First-principles data

strontium iodide (Fm3̄m), (001) plane strained biaxially by +3%, remaining dimensions unchanged by r2SCAN meta-GGA (remark: doubtful) => m_e* 0.54 m₀
ordered Cs₀.₅Rb₀.₅CuHfN₂ (I4̄2m), (001) in-plane biaxial strain of +0.5% by DFT (PBE) (remark: doubtful: the gap is so narrow that the bands may be inverted) => m_e* 0.31 m₀
germanium difluoride (P2₁2₁2₁), (100) plane strained biaxially by -4.5%, remaining dimensions unchanged by DFT-LDA (remark: doubtful) => m_e* 1.14 m₀
HT-clinoenstatite magnesium metasilicate by optB88-vdW => m_e* 0.43 m₀
ordered W₀.₅Mo₀.₅S₂ (R3m), (0001) in-plane biaxial strain of +2% by DFT-LDA => m_e* 0.62 m₀
Li2AsPS6 (Cm), +3% biaxial strain in the (100) plane, other dimensions held by PBE+SOC => m_e* 2.35 m₀
GaN₆Sc₄Y (Cm) by r2SCAN meta-GGA => m_e* 0.28 m₀
wurtzite gallium(III) phosphide (P6₃mc) by PBE+D4 => m_e* 0.18 m₀ [measured: GaP (F-43m): electron mass = 0.25 m_e (n-type, cyclotron mass, B along [100], pulsed-field cyclotron resonance)]
lanthanum oxyselenide (P3̄m1), [0001] axis strained uniaxially by +1% by DFT (PBEsol) (remark: doubtful) => m_e* 0.84 m₀
GeHf₂O₈Ti (P2) by r2SCAN meta-GGA (remark: doubtful) => m_e* 1.27 m₀
MgCd5S3Se3 (P3m1) by DFT (PBE) => m_e* 0.11 m₀
ordered In₀.₂₅Al₀.₇₅As₀.₂₅Sb₀.₇₅ (Cm) by DFT (PBEsol) => m_e* 0.08 m₀
CO₆Si₂ (C2) by DFT (PBE) => m_e* 0.53 m₀
GeS₆Si₂ (C222) by DFT (PBEsol) => m_e* 0.39 m₀
gamma-silicon nitride (Fd3̄m) by DFT (PBEsol) => m_e* 0.38 m₀ [measured: Si3N4 (amorphous): electron mass = 0.5 m_e (film, approximate value)]
silicon diselenide (Ibam) by r2SCAN+D3(BJ) => m_e* 0.67 m₀
HfZr3O8 (I-42m), +1.6% biaxial strain in the (110) plane by DFT (PBEsol) => m_e* 0.96 m₀
Al₂N₃Sc (Cm), keeping the GaAl₂N₃ lattice by GLLB-SC => m_e* 0.40 m₀
AgCdO₄V (Pnma), [001] axis strained uniaxially by -1.2% by PBE+U => m_e* 0.93 m₀
ζ-niobium(V) oxide, [010] axis strained uniaxially by -0.8% by DFT (PBE) => m_e* 1.17 m₀ [measured: unstrained Nb2O5 (phase not stated): electron mass = 3 m_e (density-of-states)]
Al₆As₂PSb₃ (P3m1), (0001) in-plane biaxial strain of +1.5% by DFT (PBEsol) => m_e* 0.22 m₀
ClFK₂O₄S₂ (Pm), [100] axis strained uniaxially by -3% by DFT-LDA (remark: doubtful: it relaxed to a cell whose proportions differ from the given one's by over 8%) => m_e* 0.28 m₀
rutile stannic oxide, (110) in-plane biaxial strain of +1.5% by WC => m_e* 0.16 m₀ [measured: unstrained SnO2 (P42/mnm): electron mass = 0.3 m_e (density-of-states)]
C₂CsLuO₆ (C2/c), [100] axis strained uniaxially by -1% by DFT (PBE) => m_e* 1.01 m₀
Pt₂S₆Sn (P3̄1m), (0001) in-plane biaxial strain of +1% by GLLB-SC => m_e* 0.72 m₀
ilmenite-type manganese metagermanate (R3̄), at p = 20 GPa by LAK => m_e* 0.36 m₀
boron nitride (Fmm2), [100] axis strained uniaxially by -2.4% by LDA (VWN) => m_e* 0.46 m₀
GeO₂Pb (Cm), at p = 2 GPa by GLLB-SC => m_e* 0.42 m₀
ordered AlIn₀.₅Ga₀.₅O₃ (R3) by BLYP+D3 => m_e* 0.28 m₀
ordered CsTlBr₁.₅Cl₁.₅ (Fmm2), [010] axis strained uniaxially by +1.6% by r2SCAN meta-GGA => m_e* 0.29 m₀
LiMnO2 (P2/c), +3% shear strain between [001] and [010] by DFT (PBE) (remark: doubtful: the differences between the cells may be largely numerical noise or rounding) => m_e* 1.65 m₀
CuILi₂S₃Te (Cm), (010) in-plane biaxial strain of +2% by DFT (PBEsol) => m_e* 0.39 m₀